According to r2SCAN+rVV10, wurtzite AlN alloyed with In at 8.33% of the cation sites ((0001)-oriented film at 0% biaxial strain, single Al$_{44}$In$_4$N$_{48}$ special quasirandom structure) (remark: not checked against measurements) has a longitudinal acoustic velocity along c (open circuit) of 10.31 km/s.

According to HSE06, a Cu$_{\mathrm{Si}}$ center in β-SiC (remark: less sure for a partly filled d or f shell; this method missed its lab check) has a transition level ε(+1/0) measured from the VBM of 0.19 eV, a transition level ε(+1/0) measured down from the CBM of 2.04 eV, a transition level ε(0/-1) measured from the VBM of 1.37 eV and a transition level ε(0/-1) measured down from the CBM of 0.85 eV.

At the RPBE//rev-vdW-DF2 level, the reaction WO2Cl2(g) + 5/3 Si3H8(g) → WSi2(s) + SiCl2(g) + 2 SiO(g) + 20/3 H2(g) (remark: this method missed its lab check, putting depositions too far uphill) shows an electronic reaction energy ΔE$_r$ of 2.36 eV, a Gibbs reaction energy at 200 °C, all gases at 1 bar each of -1.73 eV, a Gibbs reaction energy at 300 °C, all gases at 1 bar each of -2.50 eV and a Gibbs reaction energy at 400 °C, all gases at 1 bar each of -3.27 eV.

According to PBEsol ΔSCF on r2SCAN+rVV10 geometries, a C atom (bonded to 3 H and N; one of 2 alike) of intact adsorbed HNMe2 on amorphous HfO$_2$ bearing 6.7 OH groups per square nanometer (coverage = 0.84/nm2) (remark: not checked against measurements; one small patch, and a learned potential made the glass) has a core-level C 1s binding-energy shift (relative to C bonded to 3 H and N in gaseous HNMe2) of -0.73 eV.

According to ωB97M-V/SMD//B3LYP-D4, TS3 for Si–N cleavage in Si(NH$_2$)$_2$F-NHSiH$_3$ (Si3N4 cluster model) by HF in water (2 further explicit waters, etchant at 1 mol/L, associative path; at this point: H transfer) has a bond order (Wiberg) of the Si–N linkage to the departing fragment of 0.51, a partial charge on the central Si from IAO population analysis of 1.86 e and an IAO charge on the leaving N of -1.00 e.

According to r2SCAN+rVV10, a free-standing (001) film of 6 cation layers cut from polar orthorhombic (Pca21) Hf0.5Zr0.5O2 (polar axis c, Hf and Zr in alternate planes, in-plane lattice relaxed, with areas as cut, with 1 × (OH⁻ added on the positive face and H⁺ added on the negative face) per 26 Å² cell) (remark: not checked against measurements; rough, as the bare film leaves this phase) has a reaction energy ΔE per +/− charge pair deposited on the surfaces of the adsorbate-free slab, with H$_2$O as reactant (negative if downhill) of 0.419 eV.

According to PBEsol ΔSCF on r2SCAN+rVV10 geometries, a C atom (in C2H5; bonded to 2 H and C, and to In of the surface) of reacted InEt3 (split into C4H10In (on O) and C2H5 (on In)) on bare a-InGaZnO$_4$ (coverage = 0.86/nm2) (remark: not checked against measurements; one small patch, and a learned potential made the glass; other products may be lower) has a core-level C 1s binding-energy shift (relative to C bonded to 2 H, C and In in gaseous InEt3) of 0.52 eV.

According to r2SCAN+rVV10//rev-vdW-DF2, the reaction Ni(EtCp)2* → Ni(cyclo[C(CHCH3)CHCHCHCH])(EtCp)* + H* on Si-terminated NiSi2(111) (remark: this method puts whole depositions too far uphill) has a reaction energy E$_{rxn}$, non-interacting separate adsorbates of -0.42 eV.

At the B2GP-PLYP-D3(BJ)//ωB97X-D3(BJ) level, gaseous TiCp(NH2)⁻ (doublet, anion of: amido(cyclopentadienyl)titanium) (remark: a ground state's spin is unsure; more diffuse functions might bind the anion more; the ion is at best metastable) shows a change in electronic energy from doublet to quartet of 0.24 eV.

According to r2SCAN+rVV10, wurtzite AlN alloyed with Sc at 16.7% of the cation sites ((0001)-oriented film at +2% biaxial strain, single Al$_{40}$Sc$_8$N$_{48}$ special quasirandom structure) has a volume per cation of 22.33 Å3, a c/a axial ratio of 1.511, an average internal cell parameter u, in units of c of 0.3959 and an in-plane film stress, averaged over the two in-plane directions (tensile > 0) of 7.1 GPa.

At the TASK on r2SCAN geometries level, R3m-phase InGaZnO$_4$ doped on the Ga site at Nb/(Nb + Ga) = 25 at.% (3.1×10²¹ Nb atoms/cm³) (non-SOC calculation, crystal with distinct Ga and Zn layers, ordered array of charge-neutral dopants, local symmetry C$_s$, undoped lattice constants from r2SCAN) (remark: not checked against measurements; another form is close in energy, and other methods may prefer it; its carriers are neither clearly free nor bound) shows a percentage contribution of niobium to the conduction band minimum (CBM) of 3.5 % and a conduction band edge spin splitting (minority minus majority) of 0.282 eV.

At the HISS + transition-state theory with a kT/h prefactor level, a regular O atom near the interface of amorphous HfO2 on amorphous InGaZnO4 (5.7 Å into the amorphous HfO2 from interface 1, total charge +1, reaction: O-H → H on another O, sought towards the channel's middle) (remark: one path at one site in one model; an end point may not be fully relaxed; not checked against measurements) shows a log10(k$_f$/s⁻¹) with zero-point energy correction at 125 °C of 6.2 and a log10(k$_f$/s⁻¹) with zero-point energy correction at 400 °C of 9.2.

According to PBEsol, Mg at the Σ3 symmetric tilt boundary with (112) boundary plane and [1-10] tilt axis in fcc Al (solute coverage of one atom per 0.78 nm²) (remark: the same calculation in r2SCAN missed its lab check) has a lowest segregation energy, referenced to a substitutional site in bulk Al (negative values favour segregation) of -0.21 eV.

According to transition-state theory on HSE06-D3(BJ)//r2SCAN+rVV10, the reaction O-H* + MoCp2H2 → O-MoH2(C5H5)* + CpH (MoCp2H2 = bis(cyclopentadienyl)dihydridomolybdenum) on (0001) surface of β-Si$_3$N$_4$ with 6.0 OH and 6.0 NH groups per square nanometre (1.50 nm² slab cell, gas phase at 10 Pa) (remark: r2SCAN+rVV10 missed its lab check on sticking probabilities; the slab has a lower form) has a decadic logarithm of the rate coefficient in s⁻¹ for reaction out of the adsorbed state at 250 °C of -4.6.

At the HSE06 on r2SCAN+rVV10 geometries level, yttrium and tantalum co-doped o-HfO$_2$ (Pbcn), dopant contents 3.12% Y and 3.12% Ta of cation sites (zero stress, one Hf$_{30}$YTaO$_{64}$ special quasirandom structure (SQS)) (remark: not checked against measurements) shows an energy relative to the polar orthorhombic Pca2_1 phase of -7.2 meV per formula unit.

According to r2SCAN+rVV10, tetragonal (P4mm) PbTiO$_3$(001) sandwiched between RuO$_2$-terminated SrRuO$_3$(001) electrodes under short-circuit conditions (17 cation planes thick, ending in PbO, at -3% biaxial strain, cubic perovskite SrRuO3 strained to fit the film, abrupt single-domain model, at the interface that the polarization points toward) (remark: not checked against measurements) has a N$_{contacts}$/A for Pb(film)–Ru(electrode) of 28.3 per nm², a shortest Pb(film)–Ru(electrode) distance of 3.25 Å, a mean interfacial bond length between film Pb and electrode Ru of 3.25 Å, a N$_{contacts}$/A for Pb(film)–Sr(electrode) of 7.1 per nm², a shortest Pb(film)–Sr(electrode) distance of 4.00 Å and a mean interfacial bond length between film Pb and electrode Sr of 4.00 Å.

At the r2SCAN+rVV10 level, a 2-atom Au cluster on a free monolayer of MoS2, with one top S in 16 missing (lowest heaped or upright form) shows a shortest intracluster Au–Au distance of 2.50 Å, a shortest distance to a surface Mo atom of 2.76 Å, a q$_B$(cluster) of -0.53 e, a m$_s$ of the cluster (Hirshfeld, net) of 0.0 μ_B and an adhesion energy of the cluster to the support, without cluster relaxation energy (positive = attractive) of 3.21 eV.

According to r2SCAN, H_i in a-In-Ga-Zn-O (In:Ga:Zn = 10:1:1) (charge state q = +1, hydroxyl with r(O–Zn) = 1.99 Å, r(O–In) = 2.25, 2.33 Å and r(H···O) = 1.79 Å to the next O) (remark: a learned potential made the glass; this method's wavenumbers just missed their lab check) has a harmonic O-H stretching frequency of 3245 1/cm, an O–H bond length of 0.988 Å and a Bader charge of H of 0.61 e.

At the scalar-relativistic Hartree-Fock level, an isolated pair of neutral Rh and Hf atoms (lowest electronic state found, head-on collision, by centre-of-mass energy) (remark: not checked against measurements; lacks spin-orbit coupling, which matters here) shows a minimum approach distance at an energy of 1 eV of 1.987 Å, a minimum approach distance at an energy of 3 eV of 1.785 Å, a minimum approach distance at an energy of 10 eV of 1.590 Å, a minimum approach distance at an energy of 30 eV of 1.392 Å and a minimum approach distance at an energy of 100 eV of 1.155 Å.

At the optB88-vdW//rev-vdW-DF2 level, Rh(cyclo-CCHCHCHCH)(CO)$_2$* → Rh(CO)$_2$* + cyclo-CCHCHCHCH* on Rh(211) (remark: the same calculation in rev-vdW-DF2 missed its lab check; the saddle has no imaginary mode on a rigid slab; the barrier may be too low, as DFT didn't follow the whole path) shows an energy barrier for the surface reaction from the adsorbed initial state of 0.78 eV.

At the HSE06 level, a regular Si-Si bond near the SiO$_2$/strained-Si$_{0.75}$Ge$_{0.25}$(001) interface (lattice-matched in plane to Si) (in the Si$_{0.75}$Ge$_{0.25}$, 1.6 Å away from interface 1, site bonded to 1 oxygen and 3 silicon atoms) (remark: one site in one model; shallow levels aren't counted) shows a q (E$_{VBM}$ ≤ E$_F$ ≤ E$_{CBM}$, Si$_{0.75}$Ge$_{0.25}$) of 0.00 e.

At the PBEsol (partly with r2SCAN force constants) + T-matrix and Boltzmann transport level, a Pt$_{\mathrm{In}}$ center in bixbyite In$_2$O$_3$ (Ia-3) (S$_6$ site of the In sublattice, net charge +1, 1x10^20 defects per cm^3, ignoring scattering by free electrons and holes) (remark: the same calculation in r2SCAN missed its lab check on dopants that give free carriers; the defect's scattering is probably a little low) shows a lattice contribution to the thermal conductivity at 200 K of 19.8 W m-1 K-1, a lattice contribution to the thermal conductivity at 400 K of 8.80 W m-1 K-1 and a lattice contribution to the thermal conductivity at 600 K of 5.91 W m-1 K-1.

At the transition-state theory on r2SCAN+rVV10 level, the reaction AlMe2(OiPr) → AlC4H10O* + CH3* (AlMe2(OiPr) = isopropoxodimethylaluminium) at a full inhibitor layer of bis(dimethylamino)dimethylsilane (bound by SiMe2(NMe2)2 → SiC4H12N* + C2H6N*; 1.3 per nm²) on bare tungsten(110) (1.48 nm² slab cell, gas phase at 10 Pa) (remark: not checked against measurements; from a constrained structure, not a true saddle; the top may be a constrained point on the way into the layer; with estimated vibrations) shows an Arrhenius parameter E$_a$ for the rate constant from the adsorbed state at 250 °C of 0.64 eV, a log10 of the pre-exponential factor for the reaction from the adsorbed state in s⁻¹ at 250 °C of 10.7, a decadic logarithm of the rate coefficient in s⁻¹ for reaction out of the adsorbed state at 250 °C of 4.6, a decadic logarithm of the reverse reaction rate constant, k in s⁻¹, at 250 °C of 0.5 and a log10 of the one-way (forward) rate per site in s⁻¹ at 250 °C, with no reverse reaction of -3.6.

At the r2SCAN ΔSCF on r2SCAN+rVV10 geometries level, a Cl atom (in Cl4Ta; bonded to Ta) of the adsorbed product of the step O-H* + TaCl5 → O-TaCl4* + HCl on low-cristobalite SiO$_2$ (101) facet terminated by single silanols at 4.9/nm² (coverage = 0.61/nm2) (remark: not checked against measurements; the product may have lower forms) shows a ΔBE(Cl 2p3/2) relative to the site-averaged value for Cl bonded to Ta in gas-phase TaCl$_5$ of -0.58 eV, an initial-state part of the Cl 2p3/2 shift (relative to Cl bonded to Ta in gaseous TaCl5, the mean over its unlike such atoms) of 0.02 eV and a final-state (screening) part of the Cl 2p3/2 shift (relative to Cl bonded to Ta in gaseous TaCl5, the mean over its unlike such atoms) of -0.60 eV.

According to r2SCAN+rVV10//rev-vdW-DF2, CCHCHCHCCC* dissociation into CCHCHCHC* and C2* on the Al/Ni-terminated NiAl(110) surface (remark: the same calculation in rev-vdW-DF2 missed its lab check) has an energy barrier for the surface reaction from the adsorbed initial state of 0.96 eV.

According to CCSD(T)//ωB97X-D3(BJ), the appearance of H⁺ from gaseous SiH$_2$F$_2$ under electron impact (co-products: SiHF$_2$ + 2 e⁻) (remark: not checked against measurements) has a thermodynamic threshold (T = 0 K) of 17.72 eV.

According to rev-vdW-DF2, an ordered monolayer of the thiol C8H18S (R-SH → RS* + H*, R = octyl, H* on a surface anion) on pristine (10-10) face of GaN (packing density 2.43 molecules/nm², 2 per supercell) (remark: this kind of calculation missed its lab check; such tilts were far too large) has an average chain tilt angle with respect to the surface normal of 64 deg.

At the optB88-vdW//rev-vdW-DF2 level, CH$_2$C* → CHC* + H* on Al/Rh-terminated RhAl(110) (remark: the same calculation in rev-vdW-DF2 missed its lab check) shows an energy barrier for the surface reaction from the adsorbed initial state of 1.05 eV.

At the r2SCAN level, NiAl$_3$ (Pnma) (remark: not checked against measurements) shows a ballistic-limit conductance per cross-sectional area, current crossing the (111) plane of 0.487 ×10¹⁵ S/m² and a ⟨G/A⟩ in the ballistic limit, averaged over all plane normals of 0.493 ×10¹⁵ S/m².

At the r2SCAN+rVV10//rev-vdW-DF2 level, the elementary step Ta(CH$_3$)$_3$Cl$_2$(ad) → Ta(CH$_3$)$_2$Cl$_2$(ad) + CH$_3$(ad) on ε-TaN(10-11) terminated by N atoms (remark: the same calculation in rev-vdW-DF2 missed its lab check; it probably has a faster way to split; further bonds break past the saddle) shows an energy barrier for the surface reaction from the adsorbed initial state of 0.03 eV and a transition-state energy referenced to the vapor-phase reactant of -3.77 eV.

According to HSE06 (partly with r2SCAN force constants) + T-matrix and Boltzmann transport, Sn on Mg's site in MgO (Fm-3m) (charge +2, no free-carrier scattering, 1e20 defects/cm³, 300 K, relaxation-time approximation) (remark: the same calculation in r2SCAN missed its lab check on dopants that give free carriers; the defect's scattering is probably a little low) has a 50% accumulation frequency of the lattice thermal conductivity of 6.3 THz and a cutoff phonon mean free path for 50% accumulation of κ$_{lat}$ of 24 nm.

At the ωB97X-D3(BJ) level, gaseous ZrBr2⁻ (doublet, anion of: zirconium dibromide) (remark: a ground state's spin is unsure) shows a zero-point vibrational energy (ZPVE) of 0.034 eV.